DFT results

Crystal, Case, Method, Remark, Change in spin moment of the ferromagnetic slab upon adsorption [μB per molecule]
bare (111)-oriented nickel surface, "ordered monolayer of the carboxylic acid C13H26O2 (R-COOH → RCOO* + ½ H2, R = dodecyl), packing density 3.85 molecules/nm², 1 per supercell", BEEF-vdW on rev-vdW-DF2 geometries, not checked against measurements; uncertain by about 0.2 μB, 0.1
bare (0001)-oriented cobalt surface, "ordered monolayer of the amine C10H6F17N (R-NH2 → RNH2*, R = 1H,1H,2H,2H-perfluorodecyl), packing density 2.72 molecules/nm², 1 per supercell", r²SCAN+rVV10 on rev-vdW-DF2 geometries, not checked against measurements; uncertain by about 0.2 μB, 0.0